| Formula | Space group | Case | Theory | Directionally averaged lattice thermal conductivity κ_L at 300 K [W/(m K)] | Lattice thermal conductivity perpendicular to the c axis at 300 K [W/(m K)] | c-axis lattice thermal conductivity at 300 K [W/(m K)] | Isotopically pure lattice thermal conductivity κ_pure at 300 K, averaged over x, y and z [W/(m K)] |
|---|---|---|---|---|---|---|---|
| TiSnO4 | I-4m2 | superlattice, 1/1 stacking | PET-OMAD-S (machine-learned potential) | 6.480 | 8.368 | 2.706 | 6.506 |
| ScAgO2 | P63/mmc | - | PET-OMAD-S (machine-learned potential) | 16.98 | 15.05 | 20.85 | 17.04 |